First-principles data

In experiments on KI (Fm-3m), the electron mass is 0.398 m_e (NaCl structure, band mass, not polaron mass). rocksalt potassium iodide was studied in PBE+D3(BJ), where its electron band mass equals 0.33 m_e.
ZrSiC2 [R3m] was studied in PBE, where its electron band mass equals 0.48 m_e.